bare α-Al2O3 (0001) substrate, F atom (bonded to C, and to Al of the surface) of intact adsorbed CF3COOH, coverage 0.73 per nm²
functional: r2SCAN+rVV10
remark: at best metastable, as a reacted form is lower; a bond of the surface opens
F–C bond length: 1.49 Å
r(F_ads–Al_surf): 1.90 Å
height above the topmost non-hydrogen atom of the adsorbate-free surface: 2.1 Å

clean Ru(0001), F atom (bonded to C) of intact adsorbed CF2, coverage 0.99 per nm²
functional: r2SCAN+rVV10
F–C bond length: 1.34 Å
height above the topmost non-hydrogen atom of the adsorbate-free surface: 2.7 Å